Calculated properties

Crystal, Space group, Functional, Worst-axis ρ0λ [×10⁻¹⁶ Ω m²]
Ba4Pd3, "R-3m, no. 166", DFT-r2SCAN, 40.7